DFT results

Formula; Space group; Case; Theory; Remark; net magnetization [μ_B/atom]
tetragonal Co3V2; I4/mmm; -; MS-B86bl; -; 0.35
monoclinic MnCaS2O8; C2/m; in the unit cell of CaCoS2O8; r2SCAN meta-GGA; -; 0.42
tetragonal PtFe2Mn; I4/mmm; -; r2SCAN meta-GGA; not the ground state; 2.45
orthorhombic Co5Si; Amm2; -; HSE06 hybrid DFT; -; 1.51
trigonal In2AgAuCo; P3m1; -; optB88-vdW; -; 0.20
BaMn2PAs; I4mm; -; optB86b-vdW+SOC; -; 0.58
monoclinic NiCo2Pt6Mg3; C2/m; -; r2SCAN meta-GGA; -; 0.49
tetragonal CrK2H5; P4/mmm; -; HSE06 hybrid DFT; not the ground state; 0.38